c-Ge (Fd-3m) containing 1.4×10²¹ C atoms per cm³ on lattice sites (3.12 at.%), periodically doped with neutral impurities, r2SCAN cell parameters from before doping, excluding SOC, CB edge read at the L point by LAK on r2SCAN geometries (remark: not checked against measurements) => Γ-valley offset from the conduction band edge in the undoped material 0.032 eV, doping-induced shift of the Γ valley relative to the conduction band edge -0.421 eV, Δ-valley energy at 0.81 Γ–X relative to the CBM (undoped) 0.301 eV, shift in CB valley position relative to E_C after doping, at 0.81 of the distance from the zone center to X 0.119 eV